[B2GP-PLYP-D3(BJ)//ωB97X-D3(BJ)] dissociative electron attachment to gas-phase MnF₂ yielding F⁻ and MnF (remark: not checked against measurements): thermochemical threshold energy at 0 K = 2.18 eV
[ωB97M-V//ωB97X-D3(BJ)] gas-phase electron-impact dissociative ionization RuOI + e⁻ → O⁺ + RuI + 2e⁻ (remark: not checked against measurements; a ground state's spin is unsure): thermochemical threshold energy at 0 K = 18.18 eV
[r2SCAN-D4//ωB97X-D3(BJ)] reaction RuH(PF₃)₂(g) + e⁻ → Ru(PF₃)₂⁺(g) + H⁻(g) + e⁻ (remark: not checked against measurements): thermochemical threshold energy at 0 K = 9.32 eV
[CCSD(T)//ωB97X-D3(BJ)] dissociative electron attachment to gas-phase AsO₂F yielding O⁻ and AsOF (remark: not checked against measurements): thermochemical threshold energy at 0 K = 1.34 eV
[PBE0-D3(BJ)//ωB97X-D3(BJ)] gas-phase DEA channel Ru(CO)(N₂) + e⁻ → Ru(CO)⁻ + N₂ (remark: not checked against measurements): thermochemical threshold energy at 0 K = -0.07 eV
[PBE0-D3(BJ)//ωB97X-D3(BJ)] gas-phase dissociative electron attachment e⁻ + nBuSH → CH3CH2CH2CHSH⁻ + H, parent molecule: 1-butanethiol (remark: not checked against measurements): thermochemical threshold energy at 0 K = 3.28 eV
[ωB97M-V//ωB97X-D3(BJ)] the gas-phase dissociative electron attachment e⁻ + AsCl2(NCO) → AsCl2⁻ + NCO (remark: not checked against measurements; a ground state's spin is unsure): thermochemical threshold energy at 0 K = 1.46 eV
[PBE0-D3(BJ)//ωB97X-D3(BJ)] the gas-phase ion-pair formation e⁻ + CF2=C=CF2 → C3F3⁺ + F⁻ + e⁻, parent molecule: tetrafluoroallene (remark: not checked against measurements): thermochemical threshold energy at 0 K = 9.93 eV
[ωB97M-V//ωB97X-D3(BJ)] gas-phase ion-pair formation e⁻ + SiH3CH2SiH2Me → CH3SiH2CH2SiH2⁺ (rearranged) + H⁻ + e⁻, parent molecule: 1,3-disilabutane (remark: not checked against measurements): thermochemical threshold energy at 0 K = 9.33 eV
[CCSD(T)//ωB97X-D3(BJ)] gas-phase electron-impact dissociative ionization e + SiFClI → SiFCl⁺ + I + 2e (remark: not checked against measurements): thermochemical threshold energy at 0 K = 11.31 eV
[CCSD(T)//ωB97X-D3(BJ)] gas-phase dissociative electron attachment e⁻ + NiCp → Ni⁻ + Cp (remark: not checked against measurements): thermochemical threshold energy at 0 K = 2.09 eV
[ωB97M-V//ωB97X-D3(BJ)] the gas-phase dissociative ionization e⁻ + WCl4(NH2) → WCl3(NH2) + Cl⁺ + 2 e⁻ (remark: not checked against measurements): thermochemical threshold energy at 0 K = 16.23 eV
[B2GP-PLYP-D3(BJ)//ωB97X-D3(BJ)] dissociative electron attachment to gas-phase CoCl(NH₂) yielding Cl⁻ and Co(NH₂) (remark: not checked against measurements; an electronic state is unsure): thermochemical threshold energy at 0 K = 1.18 eV
[PBE0-D3(BJ)//ωB97X-D3(BJ)] the gas-phase dissociative electron attachment e⁻ + S(O)H → SO⁻ + H (remark: not checked against measurements): thermochemical threshold energy at 0 K = 1.38 eV
[B2GP-PLYP-D3(BJ)//ωB97X-D3(BJ)] gas-phase dissociative electron attachment e⁻ + SiMe(NMe2)3 → Si(NMe2)3 + CH3⁻ (remark: not checked against measurements): thermochemical threshold energy at 0 K = 3.90 eV
[r2SCAN-D4//ωB97X-D3(BJ)] gas-phase DEA channel LaCl₃(AsH₃) + e⁻ → LaCl₃⁻ + AsH₃ (remark: not checked against measurements): thermochemical threshold energy at 0 K = -0.95 eV
[r2SCAN-D4//ωB97X-D3(BJ)] gas-phase negative ion formation via e⁻ + CH₂F₂ → CHF₂⁻ + H (remark: not checked against measurements): thermochemical threshold energy at 0 K = 3.59 eV
[r2SCAN-D4//ωB97X-D3(BJ)] the gas-phase dissociative ionization e⁻ + InH3(py) → InH2(py) + H⁺ + 2 e⁻, py: pyridine (remark: not checked against measurements): thermochemical threshold energy at 0 K = 16.62 eV
[ωB97M-V//ωB97X-D3(BJ)] gas-phase dissociative electron attachment e⁻ + CoCp(CNMe) → CoCp + CNMe⁻ (as loosely held pieces), CNMe: methyl isocyanide (remark: not checked against measurements; far from the other functionals): thermochemical threshold energy at 0 K = 2.07 eV
[CCSD(T)//ωB97X-D3(BJ)] reaction FeOF₂(g) + e⁻ → FeOF⁺(g) + F⁻(g) + e⁻ (remark: not checked against measurements; some of this molecule's thresholds have a large triples correction; a ground state's spin is unsure; spin-contaminated): thermochemical threshold energy at 0 K = 10.97 eV
[B2GP-PLYP-D3(BJ)//ωB97X-D3(BJ)] reaction GeCl₂(OH)₂(g) + e⁻ → GeCl(OH)₂⁺(g) + Cl⁻(g) + e⁻ (remark: not checked against measurements): thermochemical threshold energy at 0 K = 8.39 eV
[ωB97M-V//ωB97X-D3(BJ)] Mg⁺ production in the gas phase through e⁻ + MgCl → Mg⁺ + Cl + 2e⁻ (remark: not checked against measurements): thermochemical threshold energy at 0 K = 10.75 eV
[r2SCAN-D4//ωB97X-D3(BJ)] gas-phase dissociative ionization e⁻ + n-C6H14 → CH3CHCH2CH2CH2CH3 + H⁺ + 2 e⁻, parent molecule: hexane: thermochemical threshold energy at 0 K = 17.52 eV
[PBE0-D3(BJ)//ωB97X-D3(BJ)] the gas-phase dissociative ionization e⁻ + CuI2 → CuI⁺ + I + 2 e⁻ (remark: not checked against measurements; the double hybrid and the other functionals disagree; includes a large, rough spin-orbit shift): thermochemical threshold energy at 0 K = 10.71 eV